CrRh2, (10-10) film, about 12 Å thick, with Pt for the outermost Rh
functional: DFT-r2SCAN
density of states N(E) averaged over approximately EF ± 0.2 eV: 0.997 states/eV per atom
spin polarization near the Fermi level: 47.23 %
largest on-site spin moment: 3.396 μB

Hf3Rh2PdGaAl2 in Amm2, orthorhombic, (010) surface, 18.6 Å film
functional: DFT (LDA)
density of states N(E) averaged over approximately EF ± 0.2 eV: 0.652 states/eV per atom

Pd3Sb2 in Ibam, orthorhombic, (010) surface, 16.3 Å film
functional: DFT-HSE06
density of states N(E) averaged over approximately EF ± 0.2 eV: 0.313 states/eV per atom

BaIrRhB2 in I-4m2, (100) surface, 3.9 Å film
functional: DFT-r2SCAN
remark: doubtful
density of states N(E) averaged over approximately EF ± 0.2 eV: 0.532 states/eV per atom

W4Mo4Cr in Fmmm, orthorhombic, (110) surface, 8.0 Å film
functional: DFT-HSE06
density of states N(E) averaged over approximately EF ± 0.2 eV: 0.672 states/eV per atom

ScHfAg4 in P4/mmm, tetragonal, (110) surface, 9.9 Å film
functional: DFT-HSE06
density of states N(E) averaged over approximately EF ± 0.2 eV: 0.529 states/eV per atom

TiPdP, (001) film, about 11 Å thick (on the ordered crystal's own axes), with Hf for the outermost Ti
functional: DFT-PBEsol
density of states N(E) averaged over approximately EF ± 0.2 eV: 0.701 states/eV per atom

Ti6RhNi5 in C2/m, monoclinic, (100) surface, 12.7 Å film
functional: DFT-r2SCAN
density of states N(E) averaged over approximately EF ± 0.2 eV: 1.035 states/eV per atom

Pd7Ag2 in P-31m, trigonal
functional: EV93
density of states N(E) averaged over approximately EF ± 0.2 eV: 1.357 states/eV per atom

SmZn2Al2 in I4/mmm, (100) surface, 6.2 Å film
functional: DFT-PBEsol
remark: not the ground state
density of states N(E) averaged over approximately EF ± 0.2 eV: 2.502 states/eV per atom
spin polarization near the Fermi level: 80.48 %
largest on-site spin moment: 5.735 μB

GdPdAl in P-62m, hexagonal
functional: optPBE-vdW
density of states N(E) averaged over approximately EF ± 0.2 eV: 0.732 states/eV per atom
spin polarization near the Fermi level: -6.38 %
largest on-site spin moment: 6.785 μB

Rh6Al2B in Fm-3m
functional: DFT-HSE06
density of states N(E) averaged over approximately EF ± 0.2 eV: 0.461 states/eV per atom